Crystal  Symmetry  System  Functional  Remark  Result
As1 Ga2 In4 Sb5  #156  lead on the indium site (Pb_In) (site 2 of 4), 1/12 substitution  r2SCAN  doubtful  ΔE_sub 0.93 eV
C1 Cl1 La1 N2  #11  -  PET-MAD-S 1.6 (machine-learned potential)  -  Hill shear modulus 35.83 GPa; Young's modulus (Voigt–Reuss–Hill average) 92.91 GPa; isotropic Poisson ratio (VRH) 0.296; longitudinal acoustic velocity (polycrystalline average) 5.289 km s⁻¹; S-wave velocity of the polycrystalline material 2.845 km s⁻¹; Debye characteristic temperature from elastic data 374.6 K
B1 Nb4 Si1  #124  tungsten on the niobium site (W_Nb), 1/16 substitution  MS1  doubtful: it includes the strain energy of another functional's geometry  ΔE_sub 0.49 eV
Fe1 N3 Pt3 Ti6 V2  #12  -  rMS-RPBEl  doubtful: it includes the strain energy of another functional's geometry  E_form -1.03 eV atom⁻¹
Ca1 Cu1 La1 Te3  #63  mercury on the copper site (Hg_Cu), 1/6 substitution  r2SCAN  doubtful  ΔE_sub 1.17 eV
Fe3 Mn2 Ni3  #99  neutral manganese vacancy (V_Mn) (next to 4 Fe and 8 Ni), 32-atom simulation cell  r2SCAN+rVV10  -  N(E) within ~0.4 eV of EF 0.717 states/eV per atom; spin polarisation near the Fermi level -54.26 %; total magnetization of the cell 67.51 Bohr magnetons; maximum local spin moment 3.659 Bohr magnetons
V2CSn MAX phase  P63/mmc  (11-20) surface, 4.6 Å film  r2SCAN+D3(BJ)-ATM+SOC  -  electron work function 4.01 eV
Al1 As5 B1 Ga3  #44  -  HSE06  -  calculated widest band gap in the vicinity of the Fermi level 1.249 eV; calculated energy of the lowest unoccupied state relative to the highest occupied state 1.249 eV
stibnite (Sb₂S₃)  -  nanosheet, 2 layers thick  LDA  -  hole eff. mass (directional harmonic avg.) 0.585 m_e
AlB3N3As  Pm  neutral N vacancy (site 1 of 3), 32-atom cell, from the pure elements  MS-B86bl  doubtful: it includes the strain energy of another functional's geometry  formation energy 2.36 eV
Hf2RuRh  P4/mmm  -  MACE-MPA-0 (machine-learned potential)  -  volume 17.3 Å3/atom
Mo7 Ti1  #166  neutral molybdenum vacancy (V_Mo) (site 3 of 3), in the titanium-rich limit, using a cell of 32 atoms  PET-OMat-S (machine-learned potential)  -  formation energy 3.36 eV
C3 Nb2 Y2  #2  neutral yttrium-on-niobium antisite (Y_Nb), 35-atom simulation cell  r2SCAN  -  N(E) within ~0.4 eV of EF 0.410 states/eV per atom
alpha-cristobalite GeO₂  #92  lithium on the germanium site (Li_Ge), 1/8 substitution  mTASK  -  total magnetization of the cell 1 Bohr magnetons; maximum local spin moment 0.412 Bohr magnetons
Ba1 O3 Sn2  #74  (001) face, 5.1 Å thick film  PBEsol  -  calculated minimum direct energy gap 1.399 eV
Al9 Co1 Ni5  #146  -  EAM (force field)  -  volume 15.7 Å3/atom